Computed values

formula; space group; case; method; result
CoCu₂Pt₂; R3m; +3% uniaxial strain along [11-20]; EAM (force field); average volume per atom 12.7 Å3/atom
Cd2SSe; Cm; Cm order with 50% unlike pairs; HSE06@PBE; calculated E_g 1.64 eV
delafossite CuO₂Rh; R3̄m; +3.6% biaxial strain in the (0001) plane; PET-OMAD-S (machine-learned potential); "ΔE vs. the undeformed cell 15.78 meV atom⁻¹; half-trace of the in-plane stress tensor (compression negative) 6.261 GPa"
TaW; Cmmm; -; PBE+SOC; "N(E_F) 0.770 states/eV per atom; average electron speed at the Fermi level 6.069 10⁵ m/s"